Computed values

Task: estimate the PBEsol result for wurtzite Al0.75Sc0.25N with O on 6.25% of the anion sites and compensating vacancies on 2.08% of the cation sites ((0001) film at +2% biaxial strain, one quasi-random Al35Sc12N45O3 cell) (remark: the same calculation in r2SCAN+rVV10 missed its lab check).
Answer: squared thickness-mode coupling factor k_t² 26.2 %

Q: What does DD-r²SCAN give for a Se substitutional on N in beta-trisilicon tetranitride (P63/m, No. 176) (energetically preferred configuration in each charge state) (remark: not checked against measurements)?
A: The relaxation volume of the defect with charge +1, electron chemical potential at the VBM is 11.4 Å3, the relaxation volume at charge +1, Fermi level at the bottom of the conduction band is 13.7 Å3, the biaxial strain coefficient of the formation energy ((001) plane, tensile strain positive) in charge state +1, Fermi energy at the valence-band maximum is -283 meV/%, the strain derivative of the defect formation energy for uniaxial stress along [100] (tensile strain positive), charge state +1, EF at the VBM, minimum over defect orientations is -206 meV/% and the max. dE_f/dε over orientations (uniaxial stress ∥ [100], tensile ε > 0, q = +1, EF = E_VBM) is 11 meV/%.

Task: estimate the r²SCAN+rVV10 result for a full inhibitor layer of 1,2,4-triazole (bound by triazole + OH* → C2H2N3* + H2O) on amorphous Al2O3 with 7.2 OH per nm² (1.11 nm² cell, 2.7 molecules per nm²) (remark: another form might fill its gaps; one patch of a glass that a learned potential made; sensitive to the site; some protons have moved; the slab has a lower form).
Answer: highest occupied state of the slab referenced to the vacuum level -7.10 eV and LUMO energy of the slab relative to the vacuum level -2.68 eV

Task: estimate the HSE06 result for a vacancy of Si next to interstitial O in diamond cubic Si (Fd-3m) (net spin 1 μB at charge +1 and 0 μB at charge 0).
Answer: (+1/0) charge transition level above the VBM 0.09 eV and (+1/0) charge transition level below the CBM 1.05 eV

Task: estimate the CCSD(T)//ωB97X-D3(BJ) result for the gas-phase ion-pair formation e⁻ + BH2(NMe2) → BH(NMe2)⁺ + H⁻ + e⁻ (remark: not checked against measurements).
Answer: 0 K thermochemical limit for the reaction 10.18 eV

Q: What does HSE06 give for an O vacancy near the interface of monoclinic HfO2(001) on amorphous SiO2 (1.5 Å into the monoclinic HfO2 from interface 1, at a site bonded to 3 Hf, Fermi level at the VBM of monoclinic HfO2, against O2 molecules) (remark: one site in one model; not checked against measurements)?
A: The defect formation energy in charge state +2 is -0.52 eV, the defect formation energy in charge state +1 is 2.87 eV, the defect formation energy in charge state 0 is 6.85 eV, the defect formation energy in charge state -1 is 12.28 eV and the defect formation energy in charge state -2 is 18.18 eV.

Q: What does ωB97M-V//ωB97X-D3(BJ) give for the gas-phase silylation reaction SiH(CH3)3 + SiH4 → CH3Si(CH3)2SiH3 + H2 (remark: not checked against measurements)?
A: The ΔH_rxn at 298 K is 21.2 kJ/mol, the molar Gibbs energy change on reaction at 100 °C and a pressure of 1 bar is 26.7 kJ/mol, the molar Gibbs energy change on reaction at 200 °C and a pressure of 1 bar is 27.9 kJ/mol, the molar Gibbs energy change on reaction at 300 °C and a pressure of 1 bar is 28.7 kJ/mol and the molar Gibbs energy change on reaction at 400 °C and a pressure of 1 bar is 29.3 kJ/mol.

Q: What does harmonic transition-state theory on rev-vdW-DF2 give for the surface reaction TiBr2(ads) → TiBr(ads) + Br(ads) on C49-TiSi2(021) with Si termination (lattice parameters a < c < b) (remark: this method missed its lab check on barriers)?
A: The log10 kf(200 °C) in s⁻¹ is 9.4, the log10 kf(300 °C) in s⁻¹ is 9.9, the log10 kf(400 °C) in s⁻¹ is 10.3 and the log10 of the reverse reaction rate per site in s⁻¹ at unit coverages and 300 °C is 7.3.

Task: estimate the r²SCAN+rVV10 result for single Nb atom on suspended single-layer GaS with one V_S in the top face (at the minimum-energy position) (remark: the atom pulls one of the sheet's from its place).
Answer: height relative to the layer mid-plane (negative below) 0.11 Å, Bader charge of Nb 0.75 e, Hirshfeld moment on Nb 0.61 μB, M_tot 1 μB, minimum Nb–Ga separation 2.50 Å and minimum Nb–S separation 2.68 Å

Q: What does DLPNO-CCSD(T)/CBS//B3LYP-D4 plus ωB97M-V/SMD solvation give for the aqueous oxidation of the Si-Si bond of SiH2(OH)-SiH2CH3 (a cluster model of carbon-doped silicon) by HO2⁻ (3 further explicit waters, etchant at 1 mol/L, multistep oxidation) (remark: this method missed its lab check; the change with temperature is unreliable)?
A: The log10 of the Eyring rate constant per bond (s⁻¹) at 80 °C and 1 M etchant is 7.8.

Task: estimate the a collision-limit estimate on CCSD(T)//PBE0-D3(BJ) result for the gas-phase reaction Ir(allyl)(cod) → Ir(cod) + allyl (cod: 1,5-cyclooctadiene) (remark: not checked against measurements; the program warned about an electronic state).
Answer: log10 of the upper-bound first-order rate constant (s⁻¹) in the high-pressure limit at 200 °C -22.4, log10 of the upper-bound first-order rate constant (s⁻¹) in the high-pressure limit at 300 °C -15.0 and log10 of the upper-bound first-order rate constant (s⁻¹) in the high-pressure limit at 400 °C -9.8

Task: estimate the r2SCAN result for S in place of Ni at the Σ = 5 (310) symmetric tilt grain boundary (tilt axis [001]) in fluorite NiSi2 (A = 0.92 nm² per solute) (remark: not checked against measurements; the fracture surfaces are metastable; the cut leaves faces that lie above the crystal's plain ones).
Answer: Rice-Wang change in work of separation per solute atom, solute at its most stable site on either fracture surface (negative if embrittling) -2.61 eV, change in the Griffith work of interfacial separation due to the solute (most stable site on either fracture surface) -0.46 J/m2 and surface binding energy of the solute with respect to a substitutional site in bulk NiSi2, most stable site on either fracture surface, negative for binding -5.23 eV

Task: estimate the LDA on r²SCAN+rVV10 geometries result for a shorted capacitor of polar (Pca21) Hf0.5Zr0.5O2 (001) between Mo(110) electrodes (8 cation planes thick, ordered alloy, bcc Mo strained to fit the film, abrupt single-domain model, polarization counted from cubic fluorite, with 1/6 O added for each outermost cation at its top interface) (remark: not checked against measurements; such voltages were far off in lab checks, mostly with the wrong sign).
Answer: built-in potential at zero displacement field (top minus bottom electron barrier) -0.08 V

Q: What does TASK give for a Si dangling bond (backed by three C) with added SH near the interface of SiO2 on the polar faces of 4H-SiC (d = 0.8 Å into 4H-SiC, interface 1: SiO2/Si-face 4H-SiC(0001)) (remark: one site in one model; one charge is only metastable; a lower structure may be missing; the passivant also bonds to other atoms; the same calculation in HSE06 missed its lab check)?
A: The E(+2/+1) − EV in terms of the 4H-SiC valence band edge is -0.86 eV and the E(+1/0) − EV in terms of the 4H-SiC valence band edge is -0.36 eV.

Task: estimate the r²SCAN+rVV10 result for polar o-HfO2 co-doped on the cation sublattice with Al (3.12%) and Ta (3.12%) (zero pressure, single Hf30AlTaO64 SQS realization, lowest switching path found with all atoms free to move independently, 32 f.u.).
Answer: volume per cation site (TS) 33.06 Å3 and calculated band gap Eg (at the transition state) 4.4 eV

Task: estimate the PBEsol result for an Au adatom on Cu(111) (remark: the same calculation in r2SCAN+rVV10 missed its lab check on barriers).
Answer: hopping barrier along the easiest diffusion direction 0.063 eV

Task: estimate the harmonic transition-state theory on r²SCAN+rVV10//rev-vdW-DF2 result for the reaction Ru(cymene)(tmm)* → Ru(CH2C(CH)CH2)(cymene)* + H* on Ru(0001) precovered with 5.0 H per nm² (1.59 nm² cell, cymene: p-cymene, tmm: trimethylenemethane) (remark: the same calculation in rev-vdW-DF2 missed its lab check on clean surfaces' barriers; the search may have missed a lower arrangement of the layer; any barrier to entering the layer is left out; may be too fast, as any rise to the separated fragments isn't counted).
Answer: log10 γ (reaction probability per gas-phase collision with the surface, no blocking by the layer, 300 °C) 0.0

Q: What does DD-r²SCAN give for a Re substitutional on Ga in cubic gallium monoarsenide (net magnetization 1 μB (q = +1), 0 μB (q = 0)) (remark: such values missed their lab check)?
A: The luminescence band width at 0 K for capture of an electron by the defect with charge +1 is 0.10 eV and the FWHM at 0 K of the luminescence from hole capture by a centre of charge 0 is 0.10 eV.

Q: What does HSE06 on r²SCAN geometries give for a Zn atom (bonded to 4 O; 2.97 Å from the defect) at interstitial H (charge -1; as H on metal; nearest metals Zn at 1.6 Å, Ga at 2.0 Å, Zn at 3.0 Å, Zn at 3.1 Å and In at 3.2 Å) in low-density amorphous InGaZnO4 (5.53 g/cm³) (remark: such values missed their lab check; a learned potential made the glass; usually not the lowest form at this charge)?
A: The ⁶⁷Zn quadrupolar coupling constant C_Q is -22.4 MHz.

Task: estimate the CCSD(T)//PBE0-D3(BJ) result for the gas-phase reaction [Al(NH2)3]2 → 2 Al(NH2)3 (remark: not checked against measurements; a structure keeps a stray imaginary mode).
Answer: ΔH_diss at 298 K 213.1 kJ/mol

Task: estimate the r²SCAN-D4//ωB97X-D3(BJ) result for the gas-phase dissociative electron attachment e⁻ + Si(nBu)F2 → Si(nBu)F + F⁻ (remark: not checked against measurements).
Answer: 0 K thermochemical limit for the reaction 2.19 eV

Q: What does HSE06 (relaxed in HSE06) give for a-InGaZnO (In:Ga:Zn = 2:1:3) with one O atom replaced by F (O site with Ga–O = 1.78 Å and Zn–O = 1.88, 1.97 Å before defect formation) (remark: a learned potential made the glass; not checked against measurements; one site in one model)?
A: The (+1/−1) charge transition level below the CBM is -0.65 eV.

Task: estimate the transition-state theory on optB88-vdW//r²SCAN+rVV10 result for (3-aminopropyl)triethoxysilane adsorbed on amorphous SiO2 surface with an OH density of 4.1 nm⁻² (slab cell with a surface area of 1.45 nm²) (remark: not checked against measurements; one patch of a glass that a learned potential made; the slab has a lower form).
Answer: Arrhenius activation energy for molecular desorption (250 °C) 1.93 eV, log10[k_des,mol (s⁻¹)] at 150 °C -1.4, log10[k_des,mol (s⁻¹)] at 250 °C 3.0, log10[k_des,mol (s⁻¹)] at 350 °C 6.0 and log10[k_des,mol (s⁻¹)] at 450 °C 8.1

Q: What does r²SCAN+rVV10 give for the 180° domain wall on (11-20) in wurtzite ZnO (the armchair inversion boundary, at +4% biaxial strain across the polar axis) (remark: this method missed its lab check)?
A: The dilatation normal to the domain wall is 5 pm.